At the r²SCAN+rVV10 level, layered hexagonal GaN co-doped with 8.33 cat% Be and 8.33 cat% Hf, held flat (zero stress, one Ga40Be4Hf4N48 special quasirandom structure (SQS)) shows a volume/cation of 22.33 Å^3 and an axial ratio c/a of 1.440.

According to r²SCAN+rVV10, zinc blende AlN co-doped with 8.33% In and 8.33% Gd on the cation sites (zero stress, one Al40In4Gd4N48 special quasirandom structure (SQS)) has a volume/cation of 22.66 Å^3.

At the r²SCAN+rVV10 level, ZrO2 in the tetragonal P42/nmc structure with V replacing 6.25% of the cations and N replacing 3.12% of the anions (zero stress, one Zr30V2O62N2 special quasirandom structure (SQS)) shows a volume/cation of 33.59 Å^3.

At the r²SCAN+rVV10 level, Y,Nb-codoped polar orthorhombic ZrO2 (Pca2₁) with 6.25% Y and 6.25% Nb on the cation sites (in-plane cell vectors of the polar phase's (001) plane scaled by +2% biaxial strain, own orientation of lowest energy, one special quasi-random Zr28Y2Nb2O64 cell) shows a volume/cation of 34.85 Å^3 and a σ_in-plane, mean (+ tensile, − compressive) of 5.9 GPa.

According to r²SCAN+rVV10, Na+In co-substituted rocksalt ZnO (cation-site fractions: 25% Na, 25% In) (zero stress, one Zn24Na12In12O48 special quasirandom structure (SQS)) has a volume/cation of 21.71 Å^3.

At the r²SCAN+rVV10 level, zinc blende GaN with Be on 4.17% of the cation sites and Zr on 4.17% of the cation sites (stress-free, one quasi-random Ga44Be2Zr2N48 cell) shows a volume/cation of 22.65 Å^3.

According to r²SCAN+rVV10, ZrO2:Ga (Pca2₁, 6.25% cation-site substitution, 1.56% of O sites vacant for charge balance) ((001) layer under equibiaxial strain of +1%, one Zr30Ga2O63 special quasi-random cell, domain-wall-free switching through Pbcm with oxygen displaced across the cation layers) has an average volume per cation in the transition-state structure of 33.32 Å^3 and a theoretical energy gap (at the transition state) of 3.71 eV.

At the r²SCAN+rVV10 level, wurtzite-structure AlN containing 16.7 at.% beryllium and 16.7 at.% silicon relative to total cations (zero stress, one Al32Be8Si8N48 SQS supercell, coherent switching path through the planar layered-hexagonal structure) shows an average volume per cation in the transition-state structure of 18.46 Å^3, a (c/a)_TS of 1.298 and a theoretical energy gap (at the transition state) of 3.47 eV.